First-principles data

According to HSE06 ΔSCF on r²SCAN+rVV10 geometries, a surface Hf atom (bonded to 7 O; 1.6 Å below the adsorbate-free surface's top heavy atom) beside intact adsorbed SiH2(NMe2)2 on hydroxylated monoclinic HfO2(-111), with 2.3 terminal OH and 2.3 bridging OH per nm² (coverage 0.76 per nm²) (remark: its lab check passed, but had no case like this; its calibration, in a metal, may not carry over; a bond of the surface opens; less sure for a transition metal in a compound) has a Hf 4f7/2 core-level binding energy (CLBE, from the surface's pre-adsorption vacuum level, aligned to one measured peak) of 21.22 eV.